Computed values

1. Li2IrPt (Pmm2): r2SCAN+rVV10 net magnetization 0.0 μB/atom